First-principles data

Task: estimate the r²SCAN result for Ca5Ga6O14 [Cmc21].
Answer: calculated energy gap 3.83 eV

Task: estimate the HSE06 result for MgFe2O4 [C2221].
Answer: calculated energy gap 3.11 eV

Task: estimate the r2SCAN+rVV10 result for Cu3In5As2Se6 [I-43m].
Answer: calculated energy gap 0.00 eV

Q: What does HSE06 give for Zn2VO4 [Imma]?
A: The calculated energy gap is 2.95 eV.